Simulation summary

[r2SCAN+rVV10] α-cristobalite SiO2(101) with 4.9 single silanols per nm², band of the Si-O stretch of O bonded to Hf and Si (mixed with the Hf-O stretch of O bonded to Hf and Si; one mode per cell) at the reacting site after the step Hf-O-H* + HfCl4 → Hf-O-HfCl3* + HCl (earlier: HfCl4 binds at O-H and loses Cl as HCl, then H2O replaces the grafted group's Cl with OH, releasing HCl (three times)), 1.6 nm² cell (remark: not checked against measurements; the product may have lower forms): infrared intensity per cell for polarization perpendicular to the surface = 260 km/mol
[PBEsol] p(2×2) buckled-dimer reconstruction of clean Si(100), band of the Si-N stretch of N bonded to two C and Si (mixed with the motion of the slab's own bonds; symmetric N-C stretch of CH3 bonded to N; one mode per cell) at the reacting site after the step SiMe3(NMe2) → SiMe3* + NMe2*, 1.2 nm² surface cell (remark: not checked against measurements; the product may have lower forms): infrared intensity per cell for polarization perpendicular to the surface = 3.1 km/mol